Simulation summary

Ba1 F1 N1 Sr1 [R3m, no. 160] was studied in DFT-HSE06, where its calculated lowest direct bandgap equals 3.056 eV. Within DFT-r2SCAN, Al4 Ge1 Pt1 [P4/mmm, no. 123] is found to have a c-axis resistivity scaling figure of merit (ρ0λ) of 26.93 10⁻¹⁶ Ω m². Within optB88-vdW, In1 S1 Sb3 Se4 Te1 [Cm, no. 8] is found to have an effective mass of electrons of 0.30 mₑ. Within DFT (LDA), Ag1 Bi1 Cu1 [I4mm, no. 107] (keeping the AgCuIn lattice) is found to have a calculated band gap of 0.00 eV.